Simulation summary

* pre-reaction complex of the gas-phase ligand exchange TiH₃I + SiH₄ → TiH₄ + SiH₃I, spin multiplicity 1: ωB97X-D3(BJ) Si-I distance (bond that the reaction forms) 4.45 Å, Si-I Mayer bond order (bond that the reaction forms) 0.00
* indium phosphide InP (F4̄3m), ordered alloy with Sn on 1 of 8 In sites, neutral In₇SnP₈ supercell, space group F4̄3m, uniaxial tension along [111], all other stress components relaxed: r2SCAN transverse strain (along [1-10], at 15% tensile strain) -2.8 %, transverse strain (along [1-10], at 17.5% tensile strain) -2.9 %, transverse strain (along [1-10], at 18.8% tensile strain) -2.9 %, transverse strain (along [1-10], at 20% tensile strain) -2.8 %
* a-In–Ga–Zn–O with cation ratio In:Ga:Zn = 3:2:1, Ga atom (bonded to 4 O; 3.43 Å from the defect) at interstitial H (charge -1; as a hydroxyl; nearest metals Ga at 2.5 Å, In at 2.6 Å, Zn at 2.6 Å, Zn at 3.0 Å and In at 3.1 Å): r2SCAN (remark: not checked against measurements; a learned potential made the glass; it may ionize in a larger cell; metals trap two of the electrons, and in HSE06 such forms are almost never as stable as charge +1; includes a lasting rearrangement of the glass; without the cell's charged background, about 0.2 eV higher per unit of positive charge; with the core hole its sign may differ) initial-state Ga 1s binding-energy shift (relative to its element's mean in the defect-free film) -0.21 eV, initial-state Ga 1s binding-energy shift (relative to the same atom without the defect) -0.24 eV
* clean Rh(111) surface, band of the antisymmetric C-H stretch of CH2 bonded to C and Rh (one mode per cell) at the reacting site after the step ZnEt2 → ZnEt* + Et*, 1.0 nm² surface cell: r²SCAN+rVV10 (remark: such values missed their lab check in r2SCAN+rVV10; the product may have lower forms) harmonic wavenumber 3044 cm-1, anharmonic wavenumber (Morse estimate) 2909 cm-1, harmonic wavenumber with D in place of H 2256 cm-1
* tetragonal P42/nmc Hf₀.₅Zr₀.₅O₂ co-doped with Ta on 12.5% of cation sites and N on 6.25% of anion sites, zero external stress, random alloy modelled by one Hf₁₄Zr₁₄Ta₄O₆₀N₄ SQS: HSE06 on r²SCAN+rVV10 geometries (remark: not checked against measurements) highest filled level relative to the polar Pca21 phase's (aligned at the anions) -0.15 eV, lowest empty level relative to the polar Pca21 phase's (aligned at the anions) 0.19 eV
* Mo–O bond cleavage in MoO₂(OH)-OMoO₂OH (a cluster model of MoO₃) by HBr in aqueous solution, 3 more waters included explicitly, 1 mol dm⁻³ etchant with its components already associated, metal first takes up the new ligand: LC-ωPBE-D3(BJ)/SMD//B3LYP-D4 (remark: this method missed its lab check; the vibrations don't confirm a saddle; includes the metal's uptake of water; the metal may hold too few waters; forms with a further bridge, which can be much lower, were left out) Gibbs energy of the second transition state relative to the separated reactants (Mo-O breaks, 25 °C) 38.5 kJ/mol
* reaction Al(CH3)2(Cp)* → Al(CH3)2* + (Cp)* on Al-terminated Ni2Al3(10-11): optB88-vdW//rev-vdW-DF2 (remark: this method puts whole depositions too far uphill; an adsorbate's ring lies on the surface, and has nearly left its metal) reaction energy (each species adsorbed separately) -0.40 eV
* h-BN, complex of aluminum replacing boron and oxygen replacing nitrogen (Al_B–O_N), at the measured lattice, charge 0, spin 1/2, about Cs symmetry, nucleus: O with 2 B at 1.43 Å and 1 Al at 1.88 Å, part of the defect, 3.26 Å from the atom with the most spin: HSE06 net p spin on the atom (in its PAW sphere) 0.029 electrons